r2SCAN-D4//ωB97X-D3(BJ) run on gas-phase dissociative electron attachment e⁻ + ZnMe(NMe2) → ZnMe + NMe2⁻ (remark: not checked against measurements) finished: thermochemical threshold energy at 0 K = 2.35 eV
r2SCAN-D4//ωB97X-D3(BJ) run on appearance of Br⁺ from gaseous MgBr(OH) under electron impact (co-products: Mg(OH) + 2 e⁻) (remark: not checked against measurements) finished: thermochemical threshold energy at 0 K = 15.96 eV
ωB97M-V//ωB97X-D3(BJ) run on gas-phase dissociative electron attachment e⁻ + GaMe(OSiMe3) → GaMe + OSiMe3⁻ (remark: not checked against measurements) finished: thermochemical threshold energy at 0 K = 0.11 eV
r2SCAN-D4//ωB97X-D3(BJ) run on the gas-phase dissociative electron attachment e⁻ + Ta(OMe)4 → Ta(OMe)3 + OCH3⁻ (remark: not checked against measurements) finished: thermochemical threshold energy at 0 K = 2.56 eV
PBE0-D3(BJ)//ωB97X-D3(BJ) run on Br⁻ formation from gaseous CHClBr by electron-induced ion-pair dissociation, leaving CHCl⁺ (remark: not checked against measurements) finished: thermochemical threshold energy at 0 K = 8.99 eV
CCSD(T)//ωB97X-D3(BJ) run on gas-phase dissociative electron attachment e⁻ + Se(OH)(OMe) → Se(OMe)⁻ + OH (remark: not checked against measurements) finished: thermochemical threshold energy at 0 K = 1.05 eV
PBE0-D3(BJ)//ωB97X-D3(BJ) run on dissociative attachment process e + InH₂(NH₃) → H⁻ + InH(NH₃) in the gas phase (remark: not checked against measurements) finished: thermochemical threshold energy at 0 K = 1.04 eV
CCSD(T)//ωB97X-D3(BJ) run on the gas-phase dissociative electron attachment e⁻ + GeClI2 → GeI2⁻ + Cl (remark: not checked against measurements) finished: thermochemical threshold energy at 0 K = 0.27 eV